Computed values

With HSE06, we obtain for Cd3HgSb4As3P in R3m a volume of 25.1 Å³ per atom.